First-principles data

Compound & Symmetry & Functional & Remark & Enthalpy of mixing ΔH$_{mix}$ from the P-1 end members CaCl$_4$ and CaBr$_4$ [meV atom⁻¹] \\
\hline
CaBr$_2$Cl$_2$ & P-1 & HSE06 hybrid DFT & doubtful: it includes the strain energy of another functional's geometry & -16.45 \\